rutile TiO2 (space group P42/mnm), Ga on Ti's site next to a vacancy of O, charge 0, spin 1/2, about C1 symmetry, nucleus: Ti with 6 O at 2.00 to 2.02 Å, with the most spin / PBEsol on HSE06 geometries (remark: not checked against measurements; the defect's images may have set the spin's place) / quadrupole coupling eQVzz/h of ⁴⁷Ti: 14.7 MHz